r2SCAN+U gives V₄O₃F₉ [P1, triclinic] an electron occupation of the 3d subshell per vanadium atom of 2.9, an occupied V 3d band centre relative to the VBM of -3.43 eV, an electron occupation of the 2p subshell per oxygen atom of 4.6, an occupied O 2p band centre relative to the VBM of -3.89 eV, an electron occupation of the 2p subshell per fluorine atom of 5.6 and an occupied F 2p band centre relative to the VBM of -4.85 eV.